cubic Cs2PoI6(111) surface (space group Fm-3m), 13.5 Å film / TM / γ_surf: 0.1 J/m²
rhombohedral SrRhF6(11-20) surface (space group R-3m), 3.6 Å film / HSE06 / net magnetization: 0.1 μB/atom
tetragonal Na2PdH4 (space group I4/mmm), V_{Pd}⁰ center, 28-atom cell / r2SCAN / avg. 1NN radial relaxation around the defect (+ outward, − inward): -0.611 angstrom / maximum host-atom displacement Δr_max: 2.242 angstrom
monoclinic MgAu8Ga2(100) surface (space group C2/m), 14.2 Å film / HSE06 / calculated band gap E_g: 0.0 eV
orthorhombic Rh2Si(010) surface (space group Pnma), 7.8 Å film / r2SCAN / γ_surf: 2.2 J/m²
wurtzite indium monobismuthide(11-20) surface, 9.5 Å film / HSE06 / electron affinity (EA): 3.8 eV
monoclinic ScIn6AlN8 (space group C2/m), V_{In}⁰ center (site 2 of 3), 32-atom cell, from the pure elements / HSE06 (remark: doubtful: it includes the strain energy of another functional's geometry) / E_form: 5.2 eV
monoclinic Co3NiS8 (space group C2/m) / HSE06 / density of states within about 0.4 eV of the Fermi energy: 0.350 states/eV per atom
monoclinic RbCl2F (space group Cm) / GAM (remark: doubtful: it includes the strain energy of another functional's geometry) / formation energy from the elements: -1.3 eV per atom
orthorhombic ZrSSe (space group Pmn2_1), Te_{S} center (site 2 of 2), 6.25% Te / HSE06+D3(BJ) / calculated maximum gap around the Fermi energy: 1.046 eV / calculated electronic gap between occupied and empty levels: 1.046 eV [experiment: ZrSSe (P-3m1): band gap 1.46 eV (single crystal, n-type, approximate)]
Ag2CdSiS2Se2 (space group Fmm2), (110) surface, 8.5 Å film / optPBE-vdW / electron affinity (EA): 5.5 eV
YScAgCu, (110) thin film, about 10 Å thick / PBEsol / unit-cell parameter a: 4.826 angstrom / length of lattice vector b: 6.824 angstrom / mean distance to the closest neighbouring atom: 2.737 angstrom / vertical height h between the lowest and highest atoms: 7.856 angstrom
hexagonal AuRhO2(10-10) surface (space group P6_3/mmc), 8.0 Å film / HSE06 / ionisation energy: 5.2 eV
monoclinic ScIn2Hf4N7 (space group C2/m) / PBEsol / density of states within about 0.4 eV of the Fermi energy: 0.173 states/eV per atom
triclinic AgCu3In (space group P-1) / r2SCAN / density of states within about 0.4 eV of the Fermi energy: 0.289 states/eV per atom
triclinic SrUSe2O8 (space group P-1), F_{O} center (site 5 of 8), 1 in 16 / HISS (remark: doubtful) / calculated maximum gap around the Fermi energy: 3.068 eV
CsRbAgSb (space group P21/m), neutral Cs vacancy, 32-atom cell / DD-r2SCANH / calculated maximum gap around the Fermi energy: 1.465 eV / total spin moment per cell: 1 Bohr magnetons / largest atomic spin magnetic moment: 0.252 Bohr magnetons
Ruddlesden-Popper Ba2SnO4 (space group I4/mmm), (100) surface, 8.3 Å film / HSE06 / ionisation energy: 5.0 eV
hexagonal LaPtAs (space group P6_3/mmc), Al_{As} center, 1 in 12 / r2SCAN / unit-cell parameter a: 4.388 angstrom / c: 16.25 angstrom / mean distance between the dopant and its 3 nearest neighbours: 2.433 angstrom / ΔV_atom/V_atom: 0.254 %
monoclinic Ir2Rh3(010) surface (space group P2_1/m), 7.6 Å film / HSE06 / calculated band gap E_g: 0.0 eV
monoclinic Ir2Ni8Zn(100) surface (space group C2/m), 12.2 Å film / BEEF-vdW / density of states within about 0.2 eV of the Fermi energy: 1.463 states/eV per atom / spin polarization near the Fermi level: -35.79 % / largest atomic spin magnetic moment: 1.030 Bohr magnetons
rhombohedral CaLaAsSe(11-20) surface (space group R3m), 12.8 Å film / PBEsol / γ_surf: 1.0 J/m²
monoclinic Y3Sc3C2 (space group C2) / PBEsol (remark: doubtful: it relaxed to a cell whose proportions differ from the given one's by over 8%) / formation energy from the elements: -0.2 eV per atom
W2CoPt (space group I4/mmm), (100) surface, 9.4 Å film / PBEsol / work function: 4.7 eV